DFT results

According to r²SCAN, Nd2ONBr (space group P3m1) has an effective mass of holes in the a–b plane of 2.7 m₀ and a c-axis hole effective mass of 8.7 m₀.